DFT results

Formula & Symmetry & Case & Method & Remark & Result \\
\hline
MgHg$_{2}$ZnTe$_{4}$ & P$\bar{4}$m2 & +0.5% uniaxial strain along [001] & CHGNet 0.3.0 (machine-learned potential) & - & energy relative to the unstrained cell 0.014 meV/atom; uniaxial stress, positive in tension 0.025 GPa \\
Mo$_{6}$Ni$_{7}$ & R$\bar{3}$m & +1% uniaxial strain along [1-100] & EAM (force field) & - & energy relative to the unstrained cell 0.966 meV/atom; uniaxial stress, positive in tension 2.305 GPa \\
Ca$_{4}$AgSnN$_{2}$ & Amm2 & -1.2% uniaxial strain along [001] & PET-OMAD-S (machine-learned potential) & - & energy relative to the unstrained cell 0.582 meV/atom; uniaxial stress, positive in tension -0.771 GPa \\
Co$_{2}$RhNi$_{2}$Al$_{5}$ & Amm2 & +1% biaxial strain in the (010) plane, other dimensions held & PET-OMat-S (machine-learned potential) & - & energy relative to the unstrained cell 2.982 meV/atom; mean in-plane stress, positive in tension 3.806 GPa \\
HfWO$_{5}$ & Pm & +1% biaxial strain in the (001) plane & PET-OMat-S (machine-learned potential) & - & energy relative to the unstrained cell 3.391 meV/atom; mean in-plane stress, positive in tension 4.044 GPa \\
HgSb2SeSCl2 & Cm & -1% biaxial strain in the (100) plane & r²SCAN & - & energy relative to the unstrained cell 0.678 meV/atom; mean in-plane stress, positive in tension -0.321 GPa \\
In$_{4}$SiS$_{4}$ & Cc & +1% uniaxial strain along [010] & SevenNet-l3i5 (machine-learned potential) & - & energy relative to the unstrained cell 0.093 meV/atom; uniaxial stress, positive in tension 0.104 GPa \\
CaPS$_{3}$ & R$\bar{3}$ & +4.5% uniaxial strain along [1-100], other dimensions held & rev-vdW-DF2 & - & energy relative to the unstrained cell 9.746 meV/atom; uniaxial stress, positive in tension 2.855 GPa \\
TiNbMo$_{14}$ & Cmmm & +3% uniaxial strain along [001], other dimensions held & r²SCAN & doubtful & energy relative to the unstrained cell 16.17 meV/atom \\
ferroelectric orthorhombic zirconium oxide & - & +1.5% shear strain between [010] and [100] & PET-MAD-S 1.6 (machine-learned potential) & - & energy relative to the unstrained cell 0.970 meV/atom; shear stress 1.821 GPa \\
Ti$_{2}$P$_{2}$O$_{9}$ & P2$_{1}$/c & -1.6% uniaxial strain along [010] & MACE-MPA-0 (machine-learned potential) & - & energy relative to the unstrained cell 0.849 meV/atom; uniaxial stress, positive in tension -1.048 GPa \\
HfSi$_{5}$N$_{8}$ & I$\bar{4}$ & +2% biaxial strain in the (001) plane & PET-OMat-S (machine-learned potential) & - & energy relative to the unstrained cell 7.509 meV/atom; mean in-plane stress, positive in tension 5.658 GPa \\
ordered Sn$_{0.125}$Ge$_{0.8125}$Si$_{0.0625}$ & P3m1 & +1.8% shear strain between [0001] and [11-20] & PET-OMAD-S (machine-learned potential) & - & energy relative to the unstrained cell 0.719 meV/atom; shear stress 0.529 GPa \\
TiWO$_{5}$ & Amm2 & -2% biaxial strain in the (010) plane & r²SCAN & doubtful & energy relative to the unstrained cell 17.24 meV/atom \\
ScGa3Al3N7 & Cm & -4.5% uniaxial strain along [010], other dimensions held & MACE-MPA-0 (machine-learned potential) & - & energy relative to the unstrained cell 25.29 meV/atom; uniaxial stress, positive in tension -16.13 GPa \\
TiNb$_{2}$Mo$_{3}$ & Cmmm & +1.5% biaxial strain in the (010) plane & PET-MAD-S 1.6 (machine-learned potential) & - & energy relative to the unstrained cell 4.399 meV/atom; mean in-plane stress, positive in tension 2.834 GPa \\